First-principles data

rev-vdW-DF2//r²SCAN+rVV10 predicts that the reaction O-[C3H9Si]* + HfI4 → O-HfI3* + [C3H9Si]I at a full inhibitor layer of (dimethylamino)trimethylsilane (bound by SiMe3(NMe2) + H* → SiC3H9* + C2H7N; 2.8 per nm²) on amorphous SiO2 with 4.1 OH per nm² (1.45 nm² cell) (remark: not checked against measurements; one patch of a glass that a learned potential made; the slab has a lower form) has an apparent barrier (transition state vs. separated reactants) of 1.79 eV, a barrier height measured from the adsorbed state of 2.16 eV, a reaction energy before product desorption, relative to the separated reactants of 0.17 eV and an energy of the separated products relative to the separated reactants of -0.28 eV. HSE06-D3(BJ)//r²SCAN+rVV10 gives the reaction [C11H19O2]* + Mo(CO)6 → [C11H19O2]Mo(CO)5* + CO at a full inhibitor layer of 2,2,6,6-tetramethyl-3,5-heptanedione (enol) (bound by Hthd + NH2* → C11H19O2* + NH3; 1.7 per nm²) on amorphous Si₃N₄ with 4.3×10¹⁴ cm⁻² NH₂ and 4.3×10¹⁴ cm⁻² NH (1.16 nm² cell) (remark: not checked against measurements; its edge-sharing tetrahedra may be unusually reactive; one patch of a glass that a learned potential made; the slab has a lower form) an apparent barrier (transition state vs. separated reactants) of 1.61 eV, a barrier height measured from the adsorbed state of 2.06 eV, a reaction energy before product desorption, relative to the separated reactants of 1.19 eV and an energy of the separated products relative to the separated reactants of 1.21 eV. RPBE//r²SCAN+rVV10 predicts that the reaction Ru(tmm)(CO)3 → C7H5O3Ru* + H* (by C-H scission; Ru(tmm)(CO)3 = tricarbonyl(trimethylenemethane)ruthenium) on bare Ru(0001) (1.01 nm² cell) (remark: r2SCAN+rVV10 missed its lab check on barriers) has an apparent barrier (transition state vs. separated reactants) of -0.46 eV. HSE06-D3(BJ)//r²SCAN+rVV10 gives the reaction Mo(C6H6)2 → Mo(C6H6)* + C6H6 at a full inhibitor layer of acetylacetone (enol) (bound by Hacac + OH* → C5H7O2* + H2O; 3.6 per nm²), less one molecule per cell, on amorphous Al2O3 with 7.2 OH per nm² (1.11 nm² cell) (remark: not checked against measurements; a lower path may exist; a structure isn't fully relaxed; from a constrained structure, not a true saddle; one patch of a glass that a learned potential made; the constraint may raise the top; the slab has a lower form; the true top may be higher) an apparent barrier (transition state vs. separated reactants) of 2.09 eV and an E_TS(inhibited) − E_TS(uninhibited), each at its best site of 1.27 eV. rev-vdW-DF2//r²SCAN+rVV10 predicts that the reaction HfCl4 → HfCl3* + Cl* at a full inhibitor layer of diethyl disulfide (bound by Et2S2 → 2 C2H5S*; 2.7 per nm²) on clean (110) surface of tungsten (1.48 nm² cell) (remark: not checked against measurements; from a constrained structure, not a true saddle; the inhibitors move aside, over an unknown barrier; the top may be a constrained point on the way into the layer) has an apparent barrier (transition state vs. separated reactants) of 0.02 eV and an E_TS(inhibited) − E_TS(uninhibited), each at its best site of 2.64 eV. rev-vdW-DF2//r²SCAN+rVV10 gives the reaction [C6H5N]H* + Hf(NMe2)4 → [C6H5N]Hf(NMe2)3* + HNMe2 (Hf(NMe2)4 = tetrakis(dimethylamido)hafnium) at a full inhibitor layer of aniline (bound by aniline + OH* → C6H6N* + H2O; 4.2 per nm²) on amorphous HfO2 with 6.7 OH per nm² (1.19 nm² cell) (remark: not checked against measurements; a higher saddle may lie on the way; an unconfirmed saddle; one patch of a glass that a learned potential made) an apparent barrier (transition state vs. separated reactants) of 1.18 eV and a barrier height measured from the adsorbed state of 1.81 eV.